First-principles data

An Al atom (bonded to 5 O at 1.74 to 1.98 Å; 2.2 Å from the defect's centre; 2.9 Å into the amorphous Al2O3 from the interface) at an O vacancy (charge +2; 5.1 Å into the amorphous Al2O3 from the interface) in a stack of a-Al2O3 on a-InGaZnO4 was studied in HSE06 ΔSCF (remark: atoms' shifts narrowly missed their lab check; one small model of the interface; includes a wider rearrangement of the stack; the frozen core made Al's shifts 12% off in test molecules), where its Al 2p core-level shift (CLS) referenced to the same atom in the defect-free cell equals 1.02 eV.
Within r2SCAN ΔSCF on HSE06 geometries, an Al atom (bonded to 5 O at 1.77 to 1.99 Å; 2.1 Å from the defect's centre; 1.9 Å into the amorphous Al2O3 from the interface at the Ga face (0001) of Al0.25Ga0.75N) at an O vacancy (charge +2; 0.8 Å into the amorphous Al2O3 from the interface at the Ga face (0001) of Al0.25Ga0.75N) in a stack of Al2O3/Al0.25Ga0.75N(0001) (remark: atoms' shifts narrowly missed their lab check; one small model of the interface; the glass has partly ordered; the frozen core made Al's shifts 12% off in test molecules) is found to have an Al 2p core-level shift (CLS) referenced to the same atom in the defect-free cell of 1.16 eV.
Within HSE06 ΔSCF on r2SCAN geometries, a Zn–Al defect pair (ZnGa–AlGa) in IGZO (InGaZnO4) (P2/m, #10) (Ga and Zn ordered in rows, charge -1, atom: Al with 5 O at 1.78 to 1.95 Å, part of the defect) (remark: such values missed their lab check, which had only other elements) is found to have an Al 2p core-level binding energy shift relative to substitutional Al on the Ga site in charge state 0 of -0.60 eV.
Within r2SCAN ΔSCF, a N–B defect pair (N_i–B_Al) in aluminum nitride (AlN) (charge -1, atom: Al with 5 N at 1.85 to 2.16 Å, 2.2 Å from the defect) (remark: such values missed their lab check, which had only other elements) is found to have an Al 2p binding energy shift with respect to the pristine bulk of -0.62 eV, an Al 2p BE shift due to initial-state effects, relative to the perfect lattice of -0.60 eV and a screening contribution to the Al 2p binding-energy shift with respect to the pristine crystal of -0.02 eV.